hcp Ag (space group P63/mmc), (0001) surface, 4.8 Å film by GGA-PBE => ⟨dNN⟩ 2.931 Å, z_max − z_min of the slab's atomic positions 2.431 Å, shortest interatomic contact 2.931 Å
AlGa₃N₄ (space group P3m1), (112̄0) facet, d_slab = 4.8 Å by GGA-PBE => ⟨dNN⟩ 1.870 Å, z_max − z_min of the slab's atomic positions 3.298 Å, shortest interatomic contact 1.802 Å
ZrO2 (space group Pca21), (100) surface, 5.3 Å film by GGA-PBEsol (remark: doubtful: the cells may differ in a second way, such as a distortion that only some of them made, so their differences needn't come from the stated change) => ⟨dNN⟩ 1.999 Å, shortest interatomic contact 1.994 Å
ScBiSSeTe, sheet by DFT-LDA => ⟨dNN⟩ 2.714 Å, distance between the outermost atomic planes 6.676 Å, cell parameter a 3.918 Å, cell length b 6.917 Å, average nearest-neighbor distance around Bi (CN = 6) 2.898 Å, average nearest-neighbor distance around Sc (CN = 6) 2.730 Å